First-principles data

orthorhombic MgMn3SeTe3 in Amm2, orthorhombic; DFT-PBEsol (remark: not the ground state); net magnetic moment μ: 1.87 μB/atom